DFT results

compound; space group; case; functional; remark; indium-115 isotropic HFC constant [MHz]; axial component of the ¹¹⁵In hyperfine tensor, (A∥ − a_iso)/2 [MHz]
bixbyite In2O3; Ia-3; N on O's site, charge 0, spin 1/2, about C1 symmetry, nucleus: In with 1 N at 2.13 Å and 5 O at 2.17 to 2.25 Å, 2.13 Å from the atom with the most spin; HSE06; the isotropic part lacks core polarization; -194; -1.72